DFT results

compound & system & method & remark & NQCC C_Q for ¹⁷O [MHz] \\
\hline
InGaZnO$_4$ in the amorphous state & O atom (bonded to 1 In, 1 Ga and 1 Zn; 3.11 Å from the defect) at interstitial H (charge -1; as H on metal; nearest metals In at 1.8 Å, In at 1.9 Å, Ga at 3.1 Å, Ga at 3.2 Å and Zn at 3.4 Å) & LAK on r2SCAN geometries & such values missed their lab check; a learned potential made the glass; usually not the lowest form at this charge; includes a lasting rearrangement of the glass & 4.75 \\